Computed values

Compound & Symmetry & System & Functional & Remark & Result \\
\hline
BaNi2GeAs & C2/m & +1% uniaxial strain along [010] & SevenNet-0 (machine-learned potential) & - & energy relative to the unstrained cell 0.437 meV/atom; uniaxial stress, positive in tension 0.701 GPa \\
PbMgS$_2$ & Pmmn & +2% [100] uniaxial strain & PBEsol & - & energy relative to the unstrained cell 2.294 meV/atom; uniaxial stress, positive in tension 1.722 GPa \\
WMoSi4 & P2 & +3% biaxial strain in the (001) plane, other dimensions held & PBEsol & doubtful & energy relative to the unstrained cell 34.83 meV/atom \\
Ni$_3$Fe$_3$Se$_8$ & C2/m & -1.5% equibiaxial strain in (001) & MACE-MPA-0 (machine-learned potential) & - & energy relative to the unstrained cell 2.807 meV/atom; mean in-plane stress, positive in tension -1.831 GPa \\